compound & symmetry & method & density of states within about 0.2 eV of the Fermi level [states/eV per atom] \\
\hline
hexagonal Ti$_{4}$InAl & P$\bar{6}$m2 & rev-vdW-DF2 & 1.186 \\